- La2Pd3Ge3 (Pmmn, orthorhombic): r²SCAN absorption of a small sphere in water (400 to 700 nm) 20 μm²/μm³, absorption of a small sphere in water (700 to 1350 nm) 8.4 μm²/μm³
- CuAl7 (Fm-3m, cubic): r²SCAN electrons per atom (filled shells, Cu 3d) 9.7, band centre from the Fermi level (filled shells, Cu 3d) -3.70 eV, electrons per atom (filled shells, Al 3p) 2.1, band centre from the Fermi level (filled shells, Al 3p) -4.51 eV
- NbFeNiAl (F-43m, cubic): r²SCAN volume 13 Å³ per atom
- VIr3 (P63/mmc, hexagonal): r²SCAN shear modulus 204 GPa, Young's modulus 512 GPa, Poisson ratio 0.26, density 18.9 g/cm³, hydrostatic bulk modulus 350 GPa, universal anisotropy index 0.14
- YAmO4 (R-3m, rhombohedral): r²SCAN site moments (Am) 4.16 μB
- RbTlSe (P21/m): r2SCAN+rVV10 field gradient Vzz (Se) -6.84 ×10²¹ V/m², field gradient's asymmetry (Se) 0.40
- Zr12AgZn3 (P4/mmm, tetragonal): r²SCAN field gradient Vzz (Ag) 0.31 ×10²¹ V/m², field gradient's asymmetry (Ag) 0.00
- RaSr2Bi2 (P-3m1, trigonal): r2SCAN+SOC valence spin splitting 0.00 meV, valence spin splitting coefficient α 0.00 eV Å, conduction spin splitting 0.00 meV, conduction spin splitting coefficient α 0.00 eV Å